Calculated properties

We ran r²SCAN on an O atom (bonded to 1 In and 2 Ga; 3.51 Å from the defect) at interstitial H (charge -1; as H on metal; nearest metals Ga at 1.6 Å, Ga at 2.9 Å, In at 3.4 Å, In at 3.4 Å and Ga at 3.5 Å) in amorphous indium gallium oxide with an atomic In:Ga ratio of 1:5 (remark: not checked against measurements; a learned potential made the glass; usually not the lowest form at this charge; without the cell's charged background, about 0.2 eV higher per unit of positive charge; with the core hole its sign may differ) and found that its O 1s binding energy shift without final-state effects, relative to the O average in the defect-free film is -0.23 eV and its defect-induced initial-state shift in the O 1s binding energy of the same atom is -0.01 eV.

We ran HSE06 on r²SCAN geometries on a Zn atom (bonded to 4 O at 1.94 to 2.05 Å) (the lower in coupling of 2 such) in amorphous indium zinc oxide with an atomic In:Zn ratio of 1:5 (defect-free, melt-quenched sample 3) (remark: such values missed their lab check; a learned potential made the glass) and found that its C_Q(⁶⁷Zn) is -16.6 MHz.

We ran HSE06+rVV10 on r²SCAN+rVV10 geometries on one Sr atom on free-standing monolayer 1H-MoS2 with two neighbouring empty S columns (remark: the same calculation in r2SCAN+rVV10 missed its lab check) and found that its ΔE_TS for atom permeation, referenced to the gas-phase atom is -0.37 eV and its transition-state energy for passing through the sheet, relative to an adatom on the pristine sheet is 1.20 eV.

When the reaction Na-O + NH3 → Na-NH2 + H-O of one molecule with one Na-O bond in amorphous phase of Na2Si2O5 (one scissile bond of 2.27 Å picked for a low-energy TS, attacked Na centre bearing 4 O, departing O bearing 1 Si and 3 Na at 88°, 120° and 139° to the scissile bond) is calculated with transition-state theory on r²SCAN+rVV10 (remark: not checked against measurements; a learned potential made the glass; other bonds change too; may be several orders of magnitude too high; the search is unsure in glasses with a metal; rough, as the saddle's unstable mode wasn't resolved; includes a lasting rearrangement of the glass; a higher saddle may lie on the way; no tunnelling or back reaction), the log₁₀ k_eff (effective rate per bond in s⁻¹, equilibrium with 1 bar gas, 25 °C) is -6.5.

When the Au_Ti defect in tetragonal SrTiO3 (I4/mcm, No. 140) (charge -3, atom: Sr with 10 O at 2.54 to 3.13 Å and 1 Au at 2.89 Å, 2.9 Å from the defect) is calculated with r²SCAN ΔSCF (remark: such values missed their lab check, which had only other elements), the binding-energy shift of the Sr 3d photoemission peak from its position in the defect-free material is -0.38 eV, the Sr 3d initial-state CLS vs. defect-free bulk is -0.19 eV and the final-state contribution to the Sr 3d core-level shift relative to the perfect crystal is -0.19 eV.

When the C_N-C_N complex in wurtzite AlN (charge -1, spin 1/2, about Cs symmetry, nucleus: Al with 2 N at 1.89 Å and 2 C at 1.94 to 1.97 Å, 1.97 Å from the atom with the most spin) is calculated with HSE06 (remark: the isotropic part lacks core polarization), the smallest-magnitude principal component of A(²⁷Al) is -35.8 MHz, the intermediate-magnitude principal component of A(²⁷Al) is -77.2 MHz and the largest-magnitude principal value of the ²⁷Al hyperfine tensor is -77.7 MHz.

When the Pd_Al defect in alpha-Al2O3 (charge 0, spin 1/2, about C1 symmetry, nucleus: O with 3 Al at 1.80 to 1.92 Å and 1 Pd at 2.10 Å, 2.1 Å from the atom with the most spin) is calculated with r²SCAN on HSE06 geometries, the e²qQ/h for ¹⁷O is 2.42 MHz and the spin-up minus spin-down electron count in the atom's Voronoi cell is 0.141 electrons.

When a (001)-oriented tetragonal BaTiO3 film (P4mm) sandwiched between shorted oxygen-terminated IrO2(110) electrodes (11 cation planes thick, ending in TiO2, rutile IrO2 strained to fit the film, abrupt single-domain model, polarity named as it started, planes counted from the interface that the polarization points away from) is calculated with r²SCAN+rVV10 (remark: not checked against measurements; the film didn't stay uniform, so its phase and any polarization are only the starting ones), the average Bader charge of the cations in cation plane 7 is 2.29 e, the average Bader charge of the cations in cation plane 8 is 1.56 e, the average Bader charge of the cations in cation plane 9 is 2.28 e, the average Bader charge of the cations in cation plane 10 is 1.56 e and the average Bader charge of the cations in cation plane 11 is 2.22 e.

We ran HISS on an interface-adjacent O vacancy for o-HfO2(100) on a-SiO2 (at a depth of 5.7 Å in amorphous SiO2 from interface 1, 2-fold coordinated by Si) (remark: one site in one model; a metastable level in HSE06; includes a wider rearrangement of the stack; not converged with the cell's size; the same calculation in HSE06 missed its lab check) and found that its position of the 0/-1 level above the valence-band top of orthorhombic HfO2 is 6.40 eV and its position of the -1/-2 level above the valence-band top of orthorhombic HfO2 is 5.79 eV.

When an O atom (bonded to 3 Ga; 3.31 Å from the defect) at an O vacancy holding one H (charge -1; as H on metal; the missing O was bonded to 3 Ga; nearest metals Ga at 1.6 Å, Ga at 1.9 Å, Ga at 2.1 Å, Ga at 3.2 Å and Ga at 3.4 Å) in Ga2O3 (amorphous) is calculated with HSE06 on r²SCAN geometries (remark: such values missed their lab check; a learned potential made the glass; metals trap two of the electrons), the oxygen-17 quadrupolar coupling C_Q is 6.14 MHz.

When a single Ir adatom on Hf(0001) is calculated with RPBE (remark: the same calculation in r2SCAN+rVV10 missed its lab check on barriers; the slab's magnetism may be an artefact), the hopping diffusion barrier E_hop along the lowest-barrier direction is 0.387 eV.

We ran r²SCAN+rVV10 on the reaction SrI* + F* + HI(g) → SrI2* + HF(g) at a top Sr atom (originally bonded to 7 F) on (111) surface of SrF2 (1.29 nm² surface cell) (remark: not checked against measurements; a state may be metastable) and found that its reaction energy of the ligand's uptake is -0.04 eV.

We ran r²SCAN ΔSCF on r²SCAN+rVV10 geometries on a surface In atom (bonded to 4 O, and to F of the adsorbate; 0.8 Å below the adsorbate-free surface's top heavy atom; one of 2 alike) beside reacted NF3 (split into NO (with O from the slab, on O) and 3 × F (on In)) on pristine bixbyite-type In2O3(111) (0.56 nm⁻² coverage) (remark: its lab check passed, but had no case like this; other products may be lower) and found that its In 3d5/2 core-level shift with respect to the substrate line is 0.37 eV, its In 3d5/2 XPS shift due to initial-state effects, measured from the substrate's own peak is 0.17 eV and its In 3d5/2 XPS shift due to final-state effects, measured from the substrate's own peak is 0.20 eV.

When a bilayer of GaSe-type Ga2SSe (Se-Ga-Ga-S from the bottom) on GaS in AbbA BccB stacking (sites lettered from the bottom, anions in capitals, strained to a common lattice) is calculated with r²SCAN+rVV10 (remark: not checked against measurements), the perpendicular distance between facing atomic planes of neighbouring layers is 3.278 angstrom, the dipole potential step (upper vacuum relative to lower vacuum) is -220.6 mV, the rigid-layer shear mode frequency is 14.2 cm⁻¹, the wavenumber of the rigid-layer breathing mode is 28.1 cm⁻¹ and the interlayer charge transfer (electrons moved from the lower to the upper layer) is 0.24 ×10¹² cm⁻².

We ran a mean-field microkinetic model on RPBE//rev-vdW-DF2 (worse than guessing on published processes) on thermal ALD of Pt on Pt(111) from Pt(CH3)3Cp, then CH3CH2I, then H2 (doses: 10 Pa for 2 s then 100 Pa for 10 s then 100 Pa for 10 s, with 5 s purges) (remark: this model missed its lab check; the precursor already loosens a ligand as it lands; the model has no sink for the precursor's carbon, so any that stays limits growth; no growth of Pt; that may be false, as this functional puts deposition too far uphill) and found that its net Pt deposition per ALD cycle at 100 °C is 0.00 atoms/nm².

We ran PBEsol on F diffusion along the Σ11 (332)[1-10] symmetric tilt grain boundary in bcc Mo (remark: the same calculation in r2SCAN missed its lab check) and found that its segregation energy from the energetically most favorable site in bulk molybdenum (negative if exothermic) is -2.29 eV.